DFT results

## reaction NiCp2(g) + 1/3 Si3H8(g) → NiSi(s) + 2 CpH(g) + 1/3 H2(g)
RPBE//rev-vdW-DF2 results
remark: this method missed its lab check, putting depositions too far uphill
reaction energy (electronic): -1.95 eV
reaction free energy at 200 °C with each gas at 1 bar: -2.42 eV
reaction free energy at 300 °C with each gas at 1 bar: -2.53 eV
reaction free energy at 400 °C with each gas at 1 bar: -2.64 eV

## reaction TiCpCl3(g) + 5 AlH3(N(CH3)3)(g) → Al3Ti(s) + AlCp(g) + AlCl3(g) + 5 N(CH3)3(g) + 15/2 H2(g)
optB88-vdW//rev-vdW-DF2 results
remark: this method missed its lab check, putting depositions too far uphill
reaction energy (electronic): 1.92 eV
reaction free energy at 200 °C with each gas at 1 bar: -3.34 eV
reaction free energy at 300 °C with each gas at 1 bar: -4.35 eV
reaction free energy at 400 °C with each gas at 1 bar: -5.36 eV

## reaction Co(iPr-dad)2(g) + 1/2 Si2H6(g) → CoSi(s) + 2 CH3CH(CH3)NCCHNC(CH3)CH3(g) + 7/2 H2(g), iPr-dad: 1,4-diisopropyl-1,4-diazabutadiene
r2SCAN+rVV10//rev-vdW-DF2 results
remark: this method missed its lab check, putting depositions too far uphill
reaction energy (electronic): 3.06 eV
reaction free energy at 200 °C with each gas at 1 bar: -0.40 eV
reaction free energy at 300 °C with each gas at 1 bar: -1.00 eV
reaction free energy at 400 °C with each gas at 1 bar: -1.60 eV

## the reaction 6 Al(CH3CH(CH2)CH3)3(g) + 1/2 [ScCl3]2(g) → Al3Sc(s) + 3 Al(CH3CH(CH2)CH3)2Cl(g) + 12 CH3C(CH2)CH3(g) + 6 H2(g)
RPBE//rev-vdW-DF2 results
remark: this method missed its lab check, putting depositions too far uphill
reaction energy (electronic): 5.37 eV
reaction free energy at 200 °C with each gas at 1 bar: -6.55 eV
reaction free energy at 300 °C with each gas at 1 bar: -8.67 eV
reaction free energy at 400 °C with each gas at 1 bar: -10.79 eV

## reaction TiBr4(g) + SiCl4(g) + 4 H2(g) → TiSi(s) + 4 HBr(g) + 4 HCl(g)
r2SCAN+rVV10//rev-vdW-DF2 results
remark: this method missed its lab check, putting depositions too far uphill
reaction energy (electronic): 6.66 eV
reaction free energy at 200 °C with each gas at 1 bar: 5.13 eV
reaction free energy at 300 °C with each gas at 1 bar: 4.82 eV
reaction free energy at 400 °C with each gas at 1 bar: 4.52 eV

## reaction Ir(CH2CHCH2)3(g) + AlCl3(g) + 3 H2(g) → IrAl(s) + 9/2 C2H4(g) + 3 HCl(g)
RPBE//rev-vdW-DF2 results
remark: this method missed its lab check, putting depositions too far uphill
reaction energy (electronic): 0.21 eV
reaction free energy at 200 °C with each gas at 1 bar: -1.85 eV
reaction free energy at 300 °C with each gas at 1 bar: -2.30 eV
reaction free energy at 400 °C with each gas at 1 bar: -2.73 eV

## reaction 3 Ir(CH2CHCH2)3(g) + 10 SiH2I2(g) → Ir3Si5(s) + 5 SiI4(g) + 9 CH3CHCH2(g) + 11/2 H2(g)
optB88-vdW//rev-vdW-DF2 results
remark: this method missed its lab check, putting depositions too far uphill
reaction energy (electronic): -12.06 eV
reaction free energy at 200 °C with each gas at 1 bar: -15.79 eV
reaction free energy at 300 °C with each gas at 1 bar: -16.64 eV
reaction free energy at 400 °C with each gas at 1 bar: -17.48 eV

## the reaction Cu(hfac)(vtms)(g) + 7/3 [AlH(CH3)2]3(g) → CuAl2(s) + Al(hfac)(CH3)2(g) + 4 Al(CH3)3(g) + vtms(g) + 7/2 H2(g), hfac: hexafluoroacetylacetonate, vtms: vinyltrimethylsilane, SiC5H12
RPBE//rev-vdW-DF2 results
remark: this method missed its lab check, putting depositions too far uphill
reaction energy (electronic): -0.18 eV
reaction free energy at 200 °C with each gas at 1 bar: -4.67 eV
reaction free energy at 300 °C with each gas at 1 bar: -5.53 eV
reaction free energy at 400 °C with each gas at 1 bar: -6.38 eV